DFT results

1. Al–Mg–O glass (28.6 at.% Al, 14.3 at.% Mg and 57.1 at.% O), Cu at an interstitial site, averaged over sites: HSE06 hybrid DFT (remark: this method failed its lab check; a learned potential made the glass) (2+/+) defect level above the top of the valence band 1.79 eV, (2+/+) defect level below the bottom of the conduction band 3.38 eV, (+/0) defect level above the top of the valence band 4.55 eV, (+/0) defect level below the bottom of the conduction band 0.62 eV, (0/-) defect level above the top of the valence band 4.12 eV, (0/-) defect level below the bottom of the conduction band 1.06 eV